Crystal & Symmetry & System & Functional & Theoretical VBM–CBM gap [eV] \\
\hline
Mo3Ta3W2 & Immm & (100) face, 8.0 Å film & HSE06 & 0.00 \\